Bi at the Σ5 (310)[001] symmetric tilt grain boundary in bcc Mo, one solute atom per 0.78 nm²
functional: GGA-PBEsol
remark: only its sign in r2SCAN was checked against measurements
effect of solute on work of separation, per solute atom, Rice-Wang (positive = cohesion-enhancing, negative = embrittling), without solute rearrangement to other surface sites: -3.30 eV

Zr at the (11-21)[1-100] symmetric tilt grain boundary of hcp Ru, one solute per 0.84 nm² of boundary area
functional: r²SCAN
remark: only its sign was checked against measurements; the host has moments that may be an artifact
Rice-Wang change in work of separation per solute atom, solute at its most stable site on either fracture surface (negative if embrittling): -1.40 eV
solute-induced change in work of separation, with the solute at its most stable site on either fracture surface: -0.27 J m-2